| Formula | Symmetry | System | Theory | Remark | Result |
|---|---|---|---|---|---|
| Rh₂Ni₃ | #71 | - | r2SCAN meta-GGA | doubtful | magnetic moment 0.85 μB per atom |
| Ba₂CoAl | #160 | - | r2SCAN meta-GGA | - | elastic constant C13 4.52 GPa; elastic constant C33 24.94 GPa; elastic constant C44 1.24 GPa; Poisson's ratio (Hill average) 0.396; longitudinal speed of sound in a polycrystal 2.250 km/s; transverse speed of sound in a polycrystal 0.934 km/s |
| NbW₃S₃Se₅ | #156 | +1% biaxial strain in the (0001) plane | r²SCAN+D3(BJ) | - | lattice constant a 3.324 Å; lattice constant c 25.28 Å; density 7.794 g/cm³; mean distance to the nearest neighbour 2.501 Å; shortest distance from Se to its first shell of neighbours 2.533 Å; longest distance from Se to its first shell of neighbours 2.545 Å |
| Cd₂Hg₄Se₃S₃ | #1 | - | mBJ | - | computed smallest direct gap 0.895 eV |
| RuCo3Ni | Imm2 | - | r2SCAN meta-GGA | - | computed band gap 0.00 eV |
| V₄Pd | #69 | at 12 GPa | HSE06 hybrid DFT | - | density of states within about 0.2 eV of the Fermi level 0.712 states/eV per atom |
| CrAl | P4/nmm | - | MACE-MPA-0 (machine-learned potential) | - | volume 13.2 Å³ per atom |
| La₄NbZrO₁₀ | #38 | - | r2SCAN meta-GGA | - | density 5.366 g/cm³; mean distance to the nearest neighbour 2.146 Å; lattice constant a 11.09 Å; lattice constant b 4.169 Å; lattice constant c 12.05 Å; mean distance from the Nb site to its 6 nearest neighbours 2.087 Å |
| Y₄SiO₈ | #12 | at 3 GPa | HSE06@PBE | - | computed smallest direct gap 5.365 eV |
| Zr₂Co₃NiSi₄ | #21 | - | SevenNet-l3i5 (machine-learned potential) | - | shear modulus (Hill average) 61.12 GPa; Young's modulus (Hill average) 165.2 GPa; Poisson's ratio (Hill average) 0.351; longitudinal speed of sound in a polycrystal 6.432 km/s; transverse speed of sound in a polycrystal 3.078 km/s; elastic Debye temperature 431.2 K |
| NiRu₂Cu₅ | #47 | - | GGA-PBEsol | - | volume 11.9 Å³ per atom |
| Ga2Al4As3Sb3 | P3m1 | - | r2SCAN meta-GGA | - | formation energy -0.35 eV per atom |